| Compound | Symmetry | Functional | Result |
|---|---|---|---|
| LaPtGa2 | No. 63 | r2SCAN | product of resistivity and electron mean free path along the least favourable axis 26.3 ×10⁻¹⁶ Ω m² |
| SrLa2Ru | No. 160 | r2SCAN | product of resistivity and electron mean free path along the least favourable axis 47.8 ×10⁻¹⁶ Ω m² |
| CaWB4 | No. 55 | r2SCAN | product of resistivity and electron mean free path along the least favourable axis 159 ×10⁻¹⁶ Ω m² |
| Zr3RuIr2 | No. 65 | r2SCAN | product of resistivity and electron mean free path along the least favourable axis 15.0 ×10⁻¹⁶ Ω m² |
| Ca6ZnGa3 | No. 11 | r2SCAN | product of resistivity and electron mean free path along the least favourable axis 113 ×10⁻¹⁶ Ω m² |
| Bi7Sb | Cm | r2SCAN+rVV10 | product of resistivity and electron mean free path along the least favourable axis 128 ×10⁻¹⁶ Ω m² |
| Nb2MoRu | No. 123 | r2SCAN | product of resistivity and electron mean free path along the least favourable axis 13.5 ×10⁻¹⁶ Ω m² |
| Cu2HfAl | No. 194 | r2SCAN | product of resistivity and electron mean free path along the least favourable axis 20.1 ×10⁻¹⁶ Ω m² |
| MgFeSn4 | No. 140 | r2SCAN | product of resistivity and electron mean free path along the least favourable axis 43.6 ×10⁻¹⁶ Ω m² |
| Ti4CoPd3 | No. 123 | r2SCAN | product of resistivity and electron mean free path along the least favourable axis 19.5 ×10⁻¹⁶ Ω m²; transport spin polarization 18 % |
| YPdAg | No. 63 | r2SCAN | product of resistivity and electron mean free path along the least favourable axis 21.2 ×10⁻¹⁶ Ω m² |
| Sr2Au4InAl3 | No. 115 | r2SCAN | product of resistivity and electron mean free path along the least favourable axis 36.8 ×10⁻¹⁶ Ω m² |